GeSeO (space group P31) was studied in AM05 (remark: doubtful: it includes the strain energy of another functional's geometry), where its energy relative to the composition-weighted average of GeO2 and GeSe2 in their P3121 forms equals 76.53 meV/atom.